According to r²SCAN, Ca2GeS3 [#71] (remark: has imaginary modes) has an ε_inf of 8.01, a refractive index n of 2.83, an optical birefringence of 0.700, a sub-bandgap reflectance of 0.228, an electronic part of the polarisability (αel) of 22.3 Å³ per formula unit and a max. polar LO freq. of 334 cm-1.
At the HSE06 + spin-orbit coupling level, electrons in Ba3Se2S [Immm] shows a S (900 K, doping 1e+18 cm⁻³) of -638 μV/K, a S (900 K, doping 1e+19 cm⁻³) of -440 μV/K, a S (900 K, doping 1e+20 cm⁻³) of -246 μV/K and a S (900 K, doping 1e+21 cm⁻³) of -89 μV/K.